[r²SCAN] Cu2CdSiO4 (space group Pmn2_1): V/N = 12 Å3/atom
[r²SCAN+D3(BJ)] V3Mo (space group Fm-3m), Nb substituting for Mo, 1 in 8: ΔE_sub = 0.6 eV